- HfSnS₃Se, freestanding sheet: WC (remark: doubtful) WF 6.15 eV
- ordered PtGe₀.₅Si₀.₅, film, in (001) orientation,, ≈11-Å-thick layer with the outermost Si substituted by C, indices in the ordered crystal's lattice basis: HSEsol WF 4.76 eV